Calculations on the gas-phase dissociation ZrOF → ZrF + O with CCSD(T)//ωB97X-D3(BJ) (remark: not checked against measurements; a ground state's spin is unsure) yield a bond dissociation energy at 0 K of 7.65 eV.

Calculations on the removal of NH3 from gaseous SnCl2(NH3) to leave SnCl2 with PBE0-D3(BJ)//ωB97X-D3(BJ) (remark: not checked against measurements) yield a bond dissociation energy at 0 K of 0.92 eV.

Calculations on the gas-phase dissociation MoCl4(NCMe) → MoCl3(NCMe) + Cl (NCMe: acetonitrile) with r2SCAN-D4//ωB97X-D3(BJ) (remark: not checked against measurements) yield a bond dissociation energy at 0 K of 3.60 eV.

With r2SCAN-D4//ωB97X-D3(BJ), we obtain for the reaction ZnF2(g) → ZnF(g) + F(g) (remark: not checked against measurements) a bond dissociation energy at 0 K of 5.08 eV.